Calculated properties

Q: What does DD-RSH-CAM give for interstitial Ni in HfSiO4 (space group I41/amd) (remark: a lower state may be missing; a further charge may be stable; this method missed its lab check)?
A: The highest stable charge is 3 e.

Q: What does r2SCAN+rVV10 give for a hexagonal wurtzite Ga$_{0.67}$Sc$_{0.33}$N(0001) slab between the Zr-terminated (111) surfaces of two ZrN electrodes shorted together (8-cation-plane film, zigzag-chain ordered alloy, rock-salt ZrN electrodes strained in-plane to match the film, single domain, plane 1 at the interface that P points away from) (remark: not checked against measurements; an interface reacted)?
A: The out-of-plane polar cation-anion offset in cation plane 7 is 0.65 Å and the out-of-plane polar cation-anion offset in cation plane 8 is -1.95 Å.

Q: What does PBEsol on rescaled r2SCAN geometries give for a free-standing 1.13 nm thick (112) film of NbAs (space group I41md) (10 atomic layers, unlike faces with the top one Nb-terminated, with 3.2 O atoms/nm² adsorbed in an ordered layer on the top face, 300 K, current along [11-1]) (remark: not checked against measurements; functionals differ widely on its moments)?
A: The ballistic conductance per width is 2.62 G₀/nm, the ballistic conductance per cross-sectional area is 0.180 ×10¹⁵ S/m², the ratio to the bulk's ballistic conductance per area is 5.54, the ratio to the bulk's conductivity (at the same constant relaxation time) is 3.12 and the ratio to the clean film's ballistic conductance (along the same crystal direction) is 0.926.

Task: estimate the rev-vdW-DF2 result for solid Zn2(C7H14NS2)4 (C7H14NS2 has SMILES CCCCN(CC)C(=S)[S-]) (molecular crystal, space group Pbca, 4 formula units per primitive cell, an ordered model of a disordered crystal).
Answer: mean Zn-S bond length 2.369 Å, shortest intermolecular S-H contact 2.57 Å, shortest intermolecular C-H contact 2.73 Å, shortest intermolecular H-H contact 2.18 Å and shortest intermolecular Zn-C contact 3.96 Å

Q: What does HSE06 hybrid DFT give for Si at the Al position (Si$_{Al}$) in Al$_{2}$SbAs (space group P$\bar{4}$m2) (alloy with an ordered atomic arrangement) (remark: this method missed its lab check)?
A: The highest stable charge is 1 e and the lowest stable charge is 0.00 e.

Q: What does ωB97M-V//ωB97X-D3(BJ) give for the gas-phase reaction EtCpRh(CO)2 + PH$_{3}$ → Rh(PH$_{2}$)(CO)$_{2}$ + EtCpH (EtCpH: 1-ethylcyclopentadiene)?
A: The Eckart tunneling factor at the highest transition state (100 °C) is 1, the Eckart tunneling factor at the highest transition state (200 °C) is 1, the Eckart tunneling factor at the highest transition state (300 °C) is 1 and the Eckart tunneling factor at the highest transition state (400 °C) is 1.

Task: estimate the DFT (PBEsol) result for polar orthorhombic (Pca21) HfO2 with Er on 6.25% of the cation sites and compensating vacancies on 1.56% of the O sites ((111) film at 0% biaxial strain, one quasi-random Hf30Er2O63 cell, lowest unconstrained path found for polarization reversal in 32 formula units) (remark: not checked against measurements).
Answer: switching barrier 45.1 meV per formula unit

Task: estimate the LAK on r2SCAN geometries result for an In atom (bonded to 5 O; 3.88 Å from the defect) at an O vacancy (charge 0; the missing O was bonded to 2 In and 1 Ga; nearest metals In at 1.4 Å, Ga at 1.8 Å, In at 2.9 Å, In at 3.3 Å and Zn at 3.5 Å) in amorphous In-Ga-Zn oxide (In:Ga:Zn = 3:1:1) (remark: such values missed their lab check, which had only other elements; a learned potential made the glass; includes a lasting rearrangement of the glass).
Answer: quadrupole coupling C_Q of ¹¹⁵In 305 MHz